{"formula": "WSr3N4", "sg": "C2/c, #15", "xc": "r2SCAN shifted to the HSE06 gap", "photon energy at which the direct absorption coefficient reaches 1 μm⁻¹ [eV]": 3.29, "calculated excess of the optical onset over the energy gap [eV]": 0.24, "photon energy at which the direct absorption coefficient reaches 10 μm⁻¹ [eV]": 3.94, "optical absorption coefficient for vertical transitions at a wavelength of 589 nm [per μm]": 0.00, "ideal PCE at 0.5 μm absorber thickness (direct transitions only) [%]": 2.3}
{"formula": "H3BO3", "sg": "P32, #145", "xc": "r2SCAN+rVV10 shifted to the HSE06 gap", "photon energy at which the direct absorption coefficient reaches 1 μm⁻¹ [eV]": 9.16, "calculated excess of the optical onset over the energy gap [eV]": 0.98, "photon energy at which the direct absorption coefficient reaches 10 μm⁻¹ [eV]": 9.72, "optical absorption coefficient for vertical transitions at a wavelength of 589 nm [per μm]": 0.00, "ideal PCE at 0.5 μm absorber thickness (direct transitions only) [%]": 0.0}
{"formula": "HfCaO3", "sg": "P4mm, #99", "xc": "r2SCAN shifted to the HSE06 gap", "photon energy at which the direct absorption coefficient reaches 1 μm⁻¹ [eV]": 5.81, "calculated excess of the optical onset over the energy gap [eV]": 0.64, "photon energy at which the direct absorption coefficient reaches 10 μm⁻¹ [eV]": 6.36, "optical absorption coefficient for vertical transitions at a wavelength of 589 nm [per μm]": 0.00, "ideal PCE at 0.5 μm absorber thickness (direct transitions only) [%]": 0.0}
{"formula": "CaSb4O4(SO4)2(OH)2·2H2O", "sg": "C2/c", "xc": "r2SCAN+rVV10 shifted to the HSE06 gap", "photon energy at which the direct absorption coefficient reaches 1 μm⁻¹ [eV]": 5.17, "calculated excess of the optical onset over the energy gap [eV]": 0.22, "photon energy at which the direct absorption coefficient reaches 10 μm⁻¹ [eV]": 5.36, "optical absorption coefficient for vertical transitions at a wavelength of 589 nm [per μm]": 0.00, "ideal PCE at 0.5 μm absorber thickness (direct transitions only) [%]": 0.0}
{"formula": "PaFeGe2O8", "sg": "I-4m2, #119", "xc": "r2SCAN+U shifted to the HSE06 gap", "photon energy at which the direct absorption coefficient reaches 1 μm⁻¹ [eV]": 3.67, "calculated excess of the optical onset over the energy gap [eV]": 0.07, "photon energy at which the direct absorption coefficient reaches 10 μm⁻¹ [eV]": 3.78, "optical absorption coefficient for vertical transitions at a wavelength of 589 nm [per μm]": 0.00, "ideal PCE at 0.5 μm absorber thickness (direct transitions only) [%]": 0.6}
{"formula": "HfFr4Te4", "sg": "I-42m, #121", "xc": "r2SCAN+rVV10 shifted to the HSE06 gap", "photon energy at which the direct absorption coefficient reaches 1 μm⁻¹ [eV]": 3.04, "calculated excess of the optical onset over the energy gap [eV]": 0.03, "photon energy at which the direct absorption coefficient reaches 10 μm⁻¹ [eV]": 3.37, "optical absorption coefficient for vertical transitions at a wavelength of 589 nm [per μm]": 0.00, "ideal PCE at 0.5 μm absorber thickness (direct transitions only) [%]": 4.0}
{"formula": "Hg2CdO6S", "sg": "P-1, #2", "xc": "r2SCAN shifted to the HSE06 gap", "photon energy at which the direct absorption coefficient reaches 1 μm⁻¹ [eV]": 4.18, "calculated excess of the optical onset over the energy gap [eV]": 1.08, "photon energy at which the direct absorption coefficient reaches 10 μm⁻¹ [eV]": 5.25, "optical absorption coefficient for vertical transitions at a wavelength of 589 nm [per μm]": 0.00, "ideal PCE at 0.5 μm absorber thickness (direct transitions only) [%]": 0.2}
{"formula": "Cs2NaMnF6", "sg": "I4/mmm", "xc": "r2SCAN+U shifted to the HSE06 gap", "photon energy at which the direct absorption coefficient reaches 1 μm⁻¹ [eV]": 3.64, "calculated excess of the optical onset over the energy gap [eV]": 0.08, "photon energy at which the direct absorption coefficient reaches 10 μm⁻¹ [eV]": 6.78, "optical absorption coefficient for vertical transitions at a wavelength of 589 nm [per μm]": 0.00, "ideal PCE at 0.5 μm absorber thickness (direct transitions only) [%]": 0.5}
{"formula": "CaCoF4", "sg": "Cmmm", "xc": "r2SCAN+U shifted to the HSE06 gap", "photon energy at which the direct absorption coefficient reaches 1 μm⁻¹ [eV]": 6.53, "calculated excess of the optical onset over the energy gap [eV]": 1.32, "photon energy at which the direct absorption coefficient reaches 10 μm⁻¹ [eV]": 7.53, "optical absorption coefficient for vertical transitions at a wavelength of 589 nm [per μm]": 0.00, "ideal PCE at 0.5 μm absorber thickness (direct transitions only) [%]": 0.0}
{"formula": "Na4MgS6C6N6", "sg": "P-31c, #163", "xc": "r2SCAN shifted to the HSE06 gap", "photon energy at which the direct absorption coefficient reaches 1 μm⁻¹ [eV]": 5.52, "calculated excess of the optical onset over the energy gap [eV]": 0.11, "photon energy at which the direct absorption coefficient reaches 10 μm⁻¹ [eV]": 5.65, "optical absorption coefficient for vertical transitions at a wavelength of 589 nm [per μm]": 0.00, "ideal PCE at 0.5 μm absorber thickness (direct transitions only) [%]": 0.0}
{"formula": "Ba2SrUO6", "sg": "P21/c", "xc": "r2SCAN shifted to the HSE06 gap", "photon energy at which the direct absorption coefficient reaches 1 μm⁻¹ [eV]": 4.77, "calculated excess of the optical onset over the energy gap [eV]": 0.61, "photon energy at which the direct absorption coefficient reaches 10 μm⁻¹ [eV]": 5.19, "optical absorption coefficient for vertical transitions at a wavelength of 589 nm [per μm]": 0.00, "ideal PCE at 0.5 μm absorber thickness (direct transitions only) [%]": 0.0}
{"formula": "CaTiP2O8", "sg": "C2/c, #15", "xc": "r2SCAN shifted to the HSE06 gap", "photon energy at which the direct absorption coefficient reaches 1 μm⁻¹ [eV]": 4.43, "calculated excess of the optical onset over the energy gap [eV]": 0.03, "photon energy at which the direct absorption coefficient reaches 10 μm⁻¹ [eV]": 4.83, "optical absorption coefficient for vertical transitions at a wavelength of 589 nm [per μm]": 0.00, "ideal PCE at 0.5 μm absorber thickness (direct transitions only) [%]": 0.0}
{"formula": "Ba2ThHfO6", "sg": "I4/m", "xc": "r2SCAN shifted to the HSE06 gap", "photon energy at which the direct absorption coefficient reaches 1 μm⁻¹ [eV]": 6.10, "calculated excess of the optical onset over the energy gap [eV]": 0.43, "photon energy at which the direct absorption coefficient reaches 10 μm⁻¹ [eV]": 6.69, "optical absorption coefficient for vertical transitions at a wavelength of 589 nm [per μm]": 0.00, "ideal PCE at 0.5 μm absorber thickness (direct transitions only) [%]": 0.0}
{"formula": "C24H18BrCo2KO8", "sg": "P-1, #2", "xc": "r2SCAN+rVV10 shifted to the HSE06 gap", "photon energy at which the direct absorption coefficient reaches 1 μm⁻¹ [eV]": 3.36, "calculated excess of the optical onset over the energy gap [eV]": 0.13, "photon energy at which the direct absorption coefficient reaches 10 μm⁻¹ [eV]": 4.55, "optical absorption coefficient for vertical transitions at a wavelength of 589 nm [per μm]": 0.00, "ideal PCE at 0.5 μm absorber thickness (direct transitions only) [%]": 1.6}
{"formula": "Pb2KP5O15", "sg": "Pc, #7", "xc": "r2SCAN shifted to the HSE06 gap+SOC", "photon energy at which the direct absorption coefficient reaches 1 μm⁻¹ [eV]": 5.44, "calculated excess of the optical onset over the energy gap [eV]": 0.14, "photon energy at which the direct absorption coefficient reaches 10 μm⁻¹ [eV]": 5.64, "optical absorption coefficient for vertical transitions at a wavelength of 589 nm [per μm]": 0.00, "ideal PCE at 0.5 μm absorber thickness (direct transitions only) [%]": 0.0}
{"formula": "Zn2BaK2O4", "sg": "C2/m, #12", "xc": "r2SCAN shifted to the HSE06 gap", "photon energy at which the direct absorption coefficient reaches 1 μm⁻¹ [eV]": 3.57, "calculated excess of the optical onset over the energy gap [eV]": 0.21, "photon energy at which the direct absorption coefficient reaches 10 μm⁻¹ [eV]": 4.62, "optical absorption coefficient for vertical transitions at a wavelength of 589 nm [per μm]": 0.00, "ideal PCE at 0.5 μm absorber thickness (direct transitions only) [%]": 1.0}
{"formula": "NH4MnAs3S6", "sg": "R3, #146", "xc": "r2SCAN shifted to the HSE06 gap", "photon energy at which the direct absorption coefficient reaches 1 μm⁻¹ [eV]": 2.94, "calculated excess of the optical onset over the energy gap [eV]": 0.04, "photon energy at which the direct absorption coefficient reaches 10 μm⁻¹ [eV]": 3.08, "optical absorption coefficient for vertical transitions at a wavelength of 589 nm [per μm]": 0.00, "ideal PCE at 0.5 μm absorber thickness (direct transitions only) [%]": 5.2}
{"formula": "C16H14ClNO3S", "sg": "P1", "xc": "r2SCAN+rVV10 shifted to the HSE06 gap", "photon energy at which the direct absorption coefficient reaches 1 μm⁻¹ [eV]": 3.40, "calculated excess of the optical onset over the energy gap [eV]": 0.12, "photon energy at which the direct absorption coefficient reaches 10 μm⁻¹ [eV]": 3.40, "optical absorption coefficient for vertical transitions at a wavelength of 589 nm [per μm]": 0.00, "ideal PCE at 0.5 μm absorber thickness (direct transitions only) [%]": 1.6}
{"formula": "SiO2", "sg": "P1, #1", "xc": "r2SCAN shifted to the HSE06 gap", "photon energy at which the direct absorption coefficient reaches 1 μm⁻¹ [eV]": 9.14, "calculated excess of the optical onset over the energy gap [eV]": 1.59, "photon energy at which the direct absorption coefficient reaches 10 μm⁻¹ [eV]": 9.55, "optical absorption coefficient for vertical transitions at a wavelength of 589 nm [per μm]": 0.00, "ideal PCE at 0.5 μm absorber thickness (direct transitions only) [%]": 0.0}
{"formula": "Pb2AgLiBr6", "sg": "R3, #146", "xc": "r2SCAN+rVV10 shifted to the HSE06 gap", "photon energy at which the direct absorption coefficient reaches 1 μm⁻¹ [eV]": 4.09, "calculated excess of the optical onset over the energy gap [eV]": 0.03, "photon energy at which the direct absorption coefficient reaches 10 μm⁻¹ [eV]": 4.19, "optical absorption coefficient for vertical transitions at a wavelength of 589 nm [per μm]": 0.00, "ideal PCE at 0.5 μm absorber thickness (direct transitions only) [%]": 0.0}
{"formula": "SrGeOSe2", "sg": "P212121, #19", "xc": "r2SCAN shifted to the HSE06 gap", "photon energy at which the direct absorption coefficient reaches 1 μm⁻¹ [eV]": 3.54, "calculated excess of the optical onset over the energy gap [eV]": 0.10, "photon energy at which the direct absorption coefficient reaches 10 μm⁻¹ [eV]": 4.07, "optical absorption coefficient for vertical transitions at a wavelength of 589 nm [per μm]": 0.00, "ideal PCE at 0.5 μm absorber thickness (direct transitions only) [%]": 1.1}
{"formula": "PuLaCaO6", "sg": "P-31c, #163", "xc": "r2SCAN shifted to the HSE06 gap", "photon energy at which the direct absorption coefficient reaches 1 μm⁻¹ [eV]": 3.23, "calculated excess of the optical onset over the energy gap [eV]": 0.05, "photon energy at which the direct absorption coefficient reaches 10 μm⁻¹ [eV]": 3.51, "optical absorption coefficient for vertical transitions at a wavelength of 589 nm [per μm]": 0.00, "ideal PCE at 0.5 μm absorber thickness (direct transitions only) [%]": 2.5}
{"formula": "Mg3TeO6", "sg": "R-3, #148", "xc": "r2SCAN shifted to the HSE06 gap", "photon energy at which the direct absorption coefficient reaches 1 μm⁻¹ [eV]": 5.55, "calculated excess of the optical onset over the energy gap [eV]": 0.44, "photon energy at which the direct absorption coefficient reaches 10 μm⁻¹ [eV]": 6.08, "optical absorption coefficient for vertical transitions at a wavelength of 589 nm [per μm]": 0.00, "ideal PCE at 0.5 μm absorber thickness (direct transitions only) [%]": 0.0}
{"formula": "ThSrLi2F8", "sg": "I-4, #82", "xc": "r2SCAN shifted to the HSE06 gap", "photon energy at which the direct absorption coefficient reaches 1 μm⁻¹ [eV]": 9.75, "calculated excess of the optical onset over the energy gap [eV]": 0.01, "photon energy at which the direct absorption coefficient reaches 10 μm⁻¹ [eV]": 9.86, "optical absorption coefficient for vertical transitions at a wavelength of 589 nm [per μm]": 0.00, "ideal PCE at 0.5 μm absorber thickness (direct transitions only) [%]": 0.0}